Computed values

* (101) surface of α-cristobalite SiO$_{2}$ with 4.9 NH$_{2}$ groups per nm², band of the symmetric N-H stretch of NH2 bonded to Si (4 modes per cell) at the reacting site after the step N-H* + HfCl4 → N-HfCl3* + HCl, simulation cell of 1.6 nm²: r²SCAN+rVV10 (remark: not checked against measurements; one of several forms of this termination; the product may have lower forms) infrared intensity I$_{⊥}$ (per cell, field perpendicular to the surface plane) 18 km/mol
* Si(001)-2x1 with a chemisorbed H layer, band of the bend of SiH bonded to three Si (the higher in wavenumber of 2 such; one mode per cell) at the reacting site after the step BH3(g) + H* → BH2* + H2(g) (at a surface Ge atom next to Si), simulation cell of 2.4 nm²: DFT (PBEsol) (remark: not checked against measurements; the product may have lower forms) infrared intensity I$_{⊥}$ (per cell, field perpendicular to the surface plane) 0.5 km/mol